At the hybrid DFT (HSE06) level, a threefold-coordinated Si atom with one dangling bond and three O neighbours, near the interface between SiO2 and Si0.75Ge0.25(001) strained to the Si lattice (3.6 Å into the amorphous SiO2 from interface 2, total charge 0, reaction: Si-F + H2O → Si-OH + HF) (remark: one path at one site in one model; not checked against measurements) shows an energy of the reaction's starting structure, taking the isolated uncharged passivated site plus H2O in vacuum as zero of -0.05 eV and an energy at the top of the reaction barrier, taking the isolated uncharged passivated site plus H2O in vacuum as zero of 1.26 eV. According to HISS, a Si dangling bond (backed by two N and one O) near the interface of Si2N2O on Si(001) (3.4 Å into the amorphous Si2N2O from interface 2, total charge 0, reaction: Si-F + H2O → Si-OH + HF) (remark: one path at one site in one model; not checked against measurements) has an energy of the reaction's starting structure, taking the isolated uncharged passivated site plus H2O in vacuum as zero of 0.47 eV and an energy at the top of the reaction barrier, taking the isolated uncharged passivated site plus H2O in vacuum as zero of 2.10 eV. At the DFT (r2SCAN) level, a threefold-coordinated Si with two C and one N neighbours and an unpaired dangling bond, near the nitrided SiO2/4H-SiC(11-20) interface (0.6 Å into the 4H-SiC from interface 1, total charge 0, reaction: Si-F + H2O → Si-OH + HF) (remark: one path at one site in one model; an end point may not be fully relaxed; the reactants have a lower arrangement; not checked against measurements) shows an energy of the reaction's starting structure, taking the isolated uncharged passivated site plus H2O in vacuum as zero of 0.34 eV. At the hybrid DFT (HSE06) level, a Si dangling bond (backed by two Si and one O) near the interface of SiO2 on Si(001) (1.2 Å into the Si from interface 1, total charge 0, reaction: Si-H + H2O → Si-OH + H2) (remark: one path at one site in one model; not checked against measurements) shows an energy of the reaction's starting structure, taking the isolated uncharged passivated site plus H2O in vacuum as zero of -0.32 eV and an energy at the top of the reaction barrier, taking the isolated uncharged passivated site plus H2O in vacuum as zero of 1.06 eV. At the hybrid DFT (HSE06) level, a Si dangling bond (backed by two Si and one O) near the interface of HfO2/SiO2 on Si(001) (0.5 Å into the Si from interface 4, the lower (001) face of Si against SiO2, total charge 0, reaction: Si-H + H2O → Si-OH + H2) (remark: one path at one site in one model; the molecule starts bonded to another atom; not checked against measurements) shows an energy of the reaction's starting structure, taking the isolated uncharged passivated site plus H2O in vacuum as zero of -1.16 eV. According to r²SCAN+rVV10, a Si dangling bond (backed by one Ge, one O and one Si) near the interface of HfO2/SiO2 on Si0.75Ge0.25(001) strained to Si (0.6 Å into the Si0.75Ge0.25 from interface 1, the upper (001) face of Si0.75Ge0.25 against SiO2, total charge 0, reaction: among the atoms of Si-Cl + H2O, a step that breaks Si-Cl and O-H and forms Si-O, Hf-Cl and O-H) (remark: one path at one site in one model; not checked against measurements) has an energy of the reaction's starting structure, taking the isolated uncharged passivated site plus H2O in vacuum as zero of -0.13 eV and a relative energy of the final state (zero = neutral passivated site alone + H2O gas) of -2.12 eV. According to r²SCAN+rVV10, a Si dangling bond (backed by three Si, a model of the Pb1 centre) near the interface of Si4O5N2 on a Si(001) substrate (1.0 Å into the Si from interface 2, total charge 0, reaction: Si-H + H2O → Si-OH + H2) (remark: one path at one site in one model; the bonds that change differ from those named; not checked against measurements) has an energy of the reaction's starting structure, taking the isolated uncharged passivated site plus H2O in vacuum as zero of -0.51 eV and an energy at the top of the reaction barrier, taking the isolated uncharged passivated site plus H2O in vacuum as zero of 1.59 eV. According to hybrid DFT (HSE06), a near-interface Si dangling bond backed by three N, Si3N4 on the polar faces of GaN (1.0 Å into the amorphous Si3N4 from interface 2, the N face, (000-1), of GaN against Si3N4, total charge 0, reaction: Si-H + H2O → Si-OH + H2) (remark: one path at one site in one model; not checked against measurements) has an energy of the reaction's starting structure, taking the isolated uncharged passivated site plus H2O in vacuum as zero of 0.05 eV, an energy at the top of the reaction barrier, taking the isolated uncharged passivated site plus H2O in vacuum as zero of 1.93 eV and a relative energy of the final state (zero = neutral passivated site alone + H2O gas) of 0.42 eV. At the RPBE level, an unsaturated As bond with As, Ga and In back-bonds, one each, near the interface of Al2O3 on As-terminated In0.5Ga0.5As(001) (1.3 Å into the In0.5Ga0.5As from interface 1, the upper As-terminated (001) face of In0.5Ga0.5As against Al2O3, total charge 0, reaction: As-H + H2O → As-OH + H2) (remark: one path at one site in one model; an end point may not be fully relaxed; not checked against measurements) shows an energy of the reaction's starting structure, taking the isolated uncharged passivated site plus H2O in vacuum as zero of 0.41 eV. According to r²SCAN+rVV10, an unsaturated bond on a Si atom bonded to three other Si atoms, close to the interface of Al2O3 on Si(001) (0.9 Å into the Si from interface 1, the upper (001) face of Si against Al2O3, total charge 0, reaction: Si-H + H2O → Si-OH + H2) (remark: one path at one site in one model; not checked against measurements) has an energy of the reaction's starting structure, taking the isolated uncharged passivated site plus H2O in vacuum as zero of -0.14 eV and a relative energy of the final state (zero = neutral passivated site alone + H2O gas) of -0.43 eV.